compound  space group  method  result
FeB3  P21/m  r²SCAN  maximum local magnetic moment 0.74 μB; saturation magnetisation μ_0M_s 0.00 T; Fermi-level spin polarization magnitude 0.00 %; E(lowest non-FM order) − E(FM) -21 meV per magnetic atom
MnScAlSe4  P3m1  r2SCAN+rVV10  maximum local magnetic moment 4.12 μB; saturation magnetisation μ_0M_s 0.00 T; Fermi-level spin polarization magnitude 0.00 %; E(lowest non-FM order) − E(FM) -103 meV per magnetic atom
BaLaAgFeO5  P4/nmm  r2SCAN+U  maximum local magnetic moment 3.60 μB; saturation magnetisation μ_0M_s 0.00 T; Fermi-level spin polarization magnitude 0.00 %; E(lowest non-FM order) − E(FM) -6 meV per magnetic atom
CaLaW2O7  C2/c  r2SCAN+U  maximum local magnetic moment 0.95 μB; saturation magnetisation μ_0M_s 0.24 T; E(lowest non-FM order) − E(FM) 25 meV per magnetic atom
ScMo(BO3)2  C2/c  BEEF-vdW  maximum local magnetic moment 1.80 μB; saturation magnetisation μ_0M_s 0.00 T; E(lowest non-FM order) − E(FM) -20 meV per magnetic atom
BaCuRuO5  P42/mmc  r²SCAN  maximum local magnetic moment 1.37 μB; saturation magnetisation μ_0M_s 0.00 T; E(lowest non-FM order) − E(FM) -123 meV per magnetic atom
Mn2CoAlC  P4/mmm  r²SCAN  maximum local magnetic moment 2.82 μB; saturation magnetisation μ_0M_s 1.43 T; Fermi-level spin polarization magnitude 37 %; E(lowest non-FM order) − E(FM) 11 meV per magnetic atom
K2CuCo2(SH)S3  Aem2  r²SCAN  maximum local magnetic moment 2.19 μB; saturation magnetisation μ_0M_s 0.00 T; E(lowest non-FM order) − E(FM) -103 meV per magnetic atom
MoBr3  P-62m  r2SCAN+rVV10  maximum local magnetic moment 1.88 μB; saturation magnetisation μ_0M_s 0.00 T; E(lowest non-FM order) − E(FM) -119.3 meV per magnetic atom
MnGeBO5  P-1  r2SCAN+U  maximum local magnetic moment 3.28 μB; saturation magnetisation μ_0M_s 0.00 T; E(lowest non-FM order) − E(FM) -16 meV per magnetic atom
SrFeSi2O6  I4/m  r2SCAN+U  maximum local magnetic moment 3.37 μB; saturation magnetisation μ_0M_s 0.00 T; E(lowest non-FM order) − E(FM) -4 meV per magnetic atom
Lu4FeCo3C4  Pmmm  PBEsol  maximum local magnetic moment 1.30 μB; saturation magnetisation μ_0M_s 0.00 T; Fermi-level spin polarization magnitude 0.00 %; E(lowest non-FM order) − E(FM) -4 meV per magnetic atom
CoCrZrO5  P4/nmm  r2SCAN+U  maximum local magnetic moment 2.71 μB; saturation magnetisation μ_0M_s 0.00 T; E(lowest non-FM order) − E(FM) -257 meV per magnetic atom
Sc2Ge  I4/mmm  r²SCAN  maximum local magnetic moment 0.21 μB; saturation magnetisation μ_0M_s 0.11 T; Fermi-level spin polarization magnitude 44 %; E(lowest non-FM order) − E(FM) 5 meV per magnetic atom
Sr6CoRuSi  P63/mmc  r²SCAN  maximum local magnetic moment 1.73 μB; saturation magnetisation μ_0M_s 0.00 T; Fermi-level spin polarization magnitude 0.00 %; E(lowest non-FM order) − E(FM) -60 meV per magnetic atom
Cr2Ga3Si  Fmmm  r²SCAN  maximum local magnetic moment 1.80 μB; saturation magnetisation μ_0M_s 0.00 T; Fermi-level spin polarization magnitude 0.00 %; E(lowest non-FM order) − E(FM) -12 meV per magnetic atom